First-principles data

Compound & Symmetry & Theory & Calculated energy gap for one spin direction [eV] \\
\hline
Ba₂AlIrO₆ & Fm3̄m & HSE06 & 3.03 \\
Gd₂ZnFeO₆ & R3̄ & HSE06 & 3.85 \\
K3NaZn2F9 & P-3m1 & HSE06 & 8.08 \\
Rb4FeTeCl12 & P4/mmm & HSE06 & 3.21 \\